DFT results

wurtzite AlN (P63mc), Cl on N's site, charge +2, no free-carrier scattering, 1e20 defects/cm³ by HSE06 (partly with r2SCAN force constants) + T-matrix and Boltzmann transport (remark: the same calculation in r2SCAN missed its lab check on dopants that give free carriers; the defect's scattering is probably a little low) -> average rate of phonon scattering by defects at 2 THz from bond-stiffness changes alone 0.19 ns⁻¹, average rate of phonon scattering by defects at 3 THz from bond-stiffness changes alone 1.2 ns⁻¹, average rate of phonon scattering by defects at 4 THz from bond-stiffness changes alone 6.0 ns⁻¹, average rate of phonon scattering by defects at 6 THz from bond-stiffness changes alone 110 ns⁻¹, average rate of phonon scattering by defects at 8 THz from bond-stiffness changes alone 130 ns⁻¹, average rate of phonon scattering by defects at 12 THz from bond-stiffness changes alone 120 ns⁻¹
monoclinic ZrO₂, Sn on the Zr site, uncharged defects, concentration 1×10^20 cm^-3 by HSE06 (partly with r2SCAN force constants) + T-matrix and Boltzmann transport (remark: the same calculation in r2SCAN missed its lab check; the host's anharmonic force constants fit less well than usual) -> average rate of phonon scattering by defects at 1.5 THz from bond-stiffness changes alone 1.5 ns⁻¹, average rate of phonon scattering by defects at 2 THz from bond-stiffness changes alone 5.6 ns⁻¹, average rate of phonon scattering by defects at 3 THz from bond-stiffness changes alone 46 ns⁻¹, average rate of phonon scattering by defects at 4 THz from bond-stiffness changes alone 34 ns⁻¹, average rate of phonon scattering by defects at 6 THz from bond-stiffness changes alone 20 ns⁻¹, average rate of phonon scattering by defects at 8 THz from bond-stiffness changes alone 33 ns⁻¹
4H-SiC, Sb on the C site, polytype 4H, hexagonal C lattice position, uncharged, 1 unpaired e⁻, defects at 1E20/cm³ by r2SCAN + T-matrix and Boltzmann transport (remark: this method missed its lab check; leaves out scattering by the defect's spin or reorientation) -> average rate of phonon scattering by defects at 2 THz from bond-stiffness changes alone 0.10 ns⁻¹, average rate of phonon scattering by defects at 3 THz from bond-stiffness changes alone 0.55 ns⁻¹, average rate of phonon scattering by defects at 4 THz from bond-stiffness changes alone 2.0 ns⁻¹, average rate of phonon scattering by defects at 6 THz from bond-stiffness changes alone 22 ns⁻¹, average rate of phonon scattering by defects at 8 THz from bond-stiffness changes alone 140 ns⁻¹, average rate of phonon scattering by defects at 12 THz from bond-stiffness changes alone 96 ns⁻¹
aluminum arsenide AlAs, Zr on the Al site, +1 charge state, 1 × 10²⁰ defects per cm³, excluding phonon scattering by free carriers by r2SCAN + T-matrix and Boltzmann transport (remark: this method missed its lab check on dopants that give free carriers; the defect's scattering is probably a little low) -> average rate of phonon scattering by defects at 0.5 THz from bond-stiffness changes alone 0.042 ns⁻¹, average rate of phonon scattering by defects at 1 THz from bond-stiffness changes alone 0.78 ns⁻¹, average rate of phonon scattering by defects at 1.5 THz from bond-stiffness changes alone 5.3 ns⁻¹, average rate of phonon scattering by defects at 2 THz from bond-stiffness changes alone 31 ns⁻¹, average rate of phonon scattering by defects at 3 THz from bond-stiffness changes alone 70 ns⁻¹, average rate of phonon scattering by defects at 4 THz from bond-stiffness changes alone 45 ns⁻¹
gallium nitride GaN, Pb on the Ga site, +1 charge state, 1 × 10²⁰ defects per cm³, excluding phonon scattering by free carriers by HSE06 (partly with r2SCAN force constants) + T-matrix and Boltzmann transport (remark: the same calculation in r2SCAN missed its lab check on dopants that give free carriers; the defect's scattering is probably a little low; from a small supercell, whose images affect the defect strongly) -> average rate of phonon scattering by defects at 1 THz from bond-stiffness changes alone 0.013 ns⁻¹, average rate of phonon scattering by defects at 1.5 THz from bond-stiffness changes alone 0.079 ns⁻¹, average rate of phonon scattering by defects at 2 THz from bond-stiffness changes alone 0.29 ns⁻¹, average rate of phonon scattering by defects at 3 THz from bond-stiffness changes alone 2.3 ns⁻¹, average rate of phonon scattering by defects at 4 THz from bond-stiffness changes alone 28 ns⁻¹, average rate of phonon scattering by defects at 6 THz from bond-stiffness changes alone 22 ns⁻¹
zinc-blende Ge₀.₅Si₀.₅, Nb on the Ge site, ordered approximant, charge state q = +1, with Nb off-centering, 1 x 10^20 defects per cm³, electron–phonon scattering not included by PBEsol (partly with r2SCAN force constants) + T-matrix and Boltzmann transport (remark: the same calculation in r2SCAN missed its lab check on dopants that give free carriers; from a small supercell, whose images affect the defect strongly; the real, disordered material conducts heat much less well) -> average rate of phonon scattering by defects at 0.5 THz from bond-stiffness changes alone 0.044 ns⁻¹, average rate of phonon scattering by defects at 1 THz from bond-stiffness changes alone 0.76 ns⁻¹, average rate of phonon scattering by defects at 1.5 THz from bond-stiffness changes alone 4.9 ns⁻¹, average rate of phonon scattering by defects at 2 THz from bond-stiffness changes alone 39 ns⁻¹, average rate of phonon scattering by defects at 3 THz from bond-stiffness changes alone 81 ns⁻¹, average rate of phonon scattering by defects at 4 THz from bond-stiffness changes alone 77 ns⁻¹
cubic BAs (F4̄3m), C on the As site, -1 charge state, 1 × 10²⁰ defects per cm³, excluding phonon scattering by free carriers by r2SCAN + T-matrix and Boltzmann transport (remark: this method missed its lab check on dopants that give free carriers) -> average rate of phonon scattering by defects at 1.5 THz from bond-stiffness changes alone 0.014 ns⁻¹, average rate of phonon scattering by defects at 2 THz from bond-stiffness changes alone 0.056 ns⁻¹, average rate of phonon scattering by defects at 3 THz from bond-stiffness changes alone 0.53 ns⁻¹, average rate of phonon scattering by defects at 4 THz from bond-stiffness changes alone 3.1 ns⁻¹, average rate of phonon scattering by defects at 6 THz from bond-stiffness changes alone 21 ns⁻¹, average rate of phonon scattering by defects at 8 THz from bond-stiffness changes alone 40 ns⁻¹
zinc-blende AlP, N on the P site, uncharged defects, concentration 1×10^20 cm^-3 by HSE06 (partly with r2SCAN force constants) + T-matrix and Boltzmann transport (remark: the same calculation in r2SCAN missed its lab check) -> average rate of phonon scattering by defects at 1 THz from bond-stiffness changes alone 0.0098 ns⁻¹, average rate of phonon scattering by defects at 1.5 THz from bond-stiffness changes alone 0.089 ns⁻¹, average rate of phonon scattering by defects at 2 THz from bond-stiffness changes alone 0.51 ns⁻¹, average rate of phonon scattering by defects at 3 THz from bond-stiffness changes alone 5.7 ns⁻¹, average rate of phonon scattering by defects at 4 THz from bond-stiffness changes alone 29 ns⁻¹, average rate of phonon scattering by defects at 6 THz from bond-stiffness changes alone 120 ns⁻¹
C (Fd-3m), H on C's site, neutral, 1 unpaired electron, H relaxed off the site, 1e20 defects/cm³ by PBEsol (partly with r2SCAN force constants) + T-matrix and Boltzmann transport (remark: the same calculation in r2SCAN missed its lab check; leaves out scattering by the defect's spin or reorientation; from a small supercell, whose images affect the defect strongly) -> average rate of phonon scattering by defects at 4 THz from bond-stiffness changes alone 1.8 ns⁻¹, average rate of phonon scattering by defects at 6 THz from bond-stiffness changes alone 17 ns⁻¹, average rate of phonon scattering by defects at 8 THz from bond-stiffness changes alone 250 ns⁻¹, average rate of phonon scattering by defects at 12 THz from bond-stiffness changes alone 190 ns⁻¹, average rate of phonon scattering by defects at 16 THz from bond-stiffness changes alone 170 ns⁻¹, average rate of phonon scattering by defects at 24 THz from bond-stiffness changes alone 100 ns⁻¹
β-Ga₂O₃ (C2/m), Co on the Ga site, neutral defects on octahedrally coordinated Ga sites at 1×10²⁰ cm⁻³ by r2SCAN + T-matrix and Boltzmann transport (remark: this method missed its lab check) -> average rate of phonon scattering by defects at 1.5 THz from bond-stiffness changes alone 0.29 ns⁻¹, average rate of phonon scattering by defects at 2 THz from bond-stiffness changes alone 1.0 ns⁻¹, average rate of phonon scattering by defects at 3 THz from bond-stiffness changes alone 4.1 ns⁻¹, average rate of phonon scattering by defects at 4 THz from bond-stiffness changes alone 20 ns⁻¹, average rate of phonon scattering by defects at 6 THz from bond-stiffness changes alone 43 ns⁻¹
α-Al₂O₃, Mo on the Al site, +3 charge state, 1 × 10²⁰ defects per cm³, excluding phonon scattering by free carriers by r2SCAN + T-matrix and Boltzmann transport (remark: this method missed its lab check on dopants that give free carriers; the defect's scattering is probably a little low) -> average rate of phonon scattering by defects at 2 THz from bond-stiffness changes alone 1.5 ns⁻¹, average rate of phonon scattering by defects at 3 THz from bond-stiffness changes alone 8.9 ns⁻¹, average rate of phonon scattering by defects at 4 THz from bond-stiffness changes alone 38 ns⁻¹, average rate of phonon scattering by defects at 6 THz from bond-stiffness changes alone 240 ns⁻¹, average rate of phonon scattering by defects at 8 THz from bond-stiffness changes alone 220 ns⁻¹, average rate of phonon scattering by defects at 12 THz from bond-stiffness changes alone 190 ns⁻¹
magnesium oxide MgO, F in an interstitial position, -1 charge state, 1 × 10²⁰ defects per cm³, excluding phonon scattering by free carriers by PBEsol (partly with r2SCAN force constants) + T-matrix and Boltzmann transport (remark: the same calculation in r2SCAN missed its lab check on dopants that give free carriers; the defect's scattering is probably a little low) -> average rate of phonon scattering by defects at 2 THz from bond-stiffness changes alone 520 ns⁻¹, average rate of phonon scattering by defects at 3 THz from bond-stiffness changes alone 560 ns⁻¹, average rate of phonon scattering by defects at 4 THz from bond-stiffness changes alone 290 ns⁻¹, average rate of phonon scattering by defects at 6 THz from bond-stiffness changes alone 330 ns⁻¹, average rate of phonon scattering by defects at 8 THz from bond-stiffness changes alone 150 ns⁻¹, average rate of phonon scattering by defects at 12 THz from bond-stiffness changes alone 220 ns⁻¹